cubic Mo<sub>3</sub>Ir in Pm-3n, Pb at the Ir position, 25% Pb
functional: r2SCAN
unit cell dimension a: 5.016 Å
average distance from the impurity site to the 12 nearest atoms: 2.871 Å
volume change per atom: 2.963 %

PdCu3N in Pm-3m, S substituting for N, 1 in 8
functional: r2SCAN
unit cell dimension a: 3.892 Å
average distance from the impurity site to the 6 nearest atoms: 2.077 Å
volume change per atom: 3.853 %

orthorhombic YAuAl in Pnma
functional: r2SCAN
unit cell dimension a: 7.198 Å
b: 4.455 Å
c-axis lattice parameter: 7.762 Å

orthorhombic FeCuGe<sub>4</sub> in Fmmm, Mo at the Fe position, 1 in 4
functional: r2SCAN
unit cell dimension a: 8.475 Å
b: 8.454 Å
c-axis lattice parameter: 10.15 Å
average distance from the impurity site to the 10 nearest atoms: 2.601 Å
volume change per atom: 3.629 %

monoclinic CuAsF<sub>5</sub> in C2/c, O at the F position (next to 1 As), 1 in 20
functional: r2SCAN+D3(BJ)
remark: not the ground state
unit cell dimension a: 6.916 Å
b: 7.660 Å
c-axis lattice parameter: 7.077 Å
average distance from the dopant atom to the nearest neighboring atom: 1.680 Å
volume change per atom: -0.804 %

B2 CoFe, Re at the Co position, 1 in 16
functional: r2SCAN
unit cell dimension a: 2.849 Å
average distance from the impurity site to the 8 nearest atoms: 2.514 Å
volume change per atom: 1.249 %

orthorhombic AgTaS<sub>3</sub> in Cmcm, Pt at the Ag position, 1 in 6
functional: r2SCAN
unit cell dimension a: 3.385 Å
b: 14.03 Å
c-axis lattice parameter: 7.755 Å
average distance from the impurity site to the 2 nearest atoms: 2.313 Å
volume change per atom: -1.143 %

monoclinic Cd<sub>5</sub>Hg<sub>3</sub>Te<sub>8</sub> in Cm
functional: r2SCAN
unit cell dimension a: 30.41 Å
b: 4.644 Å
c-axis lattice parameter: 8.041 Å

monoclinic Zn<sub>2</sub>Ge<sub>2</sub>PAs<sub>3</sub> in C2, Bi at the Ge position, 1 in 8
functional: r2SCAN
unit cell dimension a: 12.55 Å
b: 5.668 Å
c-axis lattice parameter: 5.646 Å
average distance from the impurity site to the 4 nearest atoms: 2.725 Å
volume change per atom: 2.845 %

D011 nickel trialuminide, Mn at the Ni position, 1 in 8
functional: r2SCAN
unit cell dimension a: 6.673 Å
b: 7.296 Å
c-axis lattice parameter: 4.724 Å
average distance from the impurity site to the 9 nearest atoms: 2.454 Å
volume change per atom: 0.384 %

rhombohedral CdIn<sub>2</sub>SnO<sub>6</sub> in R3
functional: r2SCAN
unit cell dimension a: 5.517 Å
c-axis lattice parameter: 14.62 Å

CoPt3Cu4 in P-1
functional: r2SCAN
unit cell dimension a: 2.703 Å
b: 4.597 Å
c-axis lattice parameter: 8.630 Å
density ρ: 14.13 g/cm^3
mean nearest-neighbor separation: 2.602 Å
average distance between Co and its 12 nearest neighbours: 2.632 Å